Computed values

## ZrGe [No. 216]
SCAN results
relative energy vs. the Fm-3m polymorph: 1040 meV per atom

## Li2O [No. 136], Pnnm starting model
WC results
remark: doubtful: it includes the strain energy of another functional's geometry
relative energy vs. the Fm-3m polymorph: 60.64 meV per atom

## Cu3Al [No. 139]
EAM (force field) results
relative energy vs. the Fm-3m polymorph: -88.23 meV per atom

## Au2Si [No. 63]
WC results
remark: doubtful: it includes the strain energy of another functional's geometry
relative energy vs. the Fm-3m polymorph: 82.59 meV per atom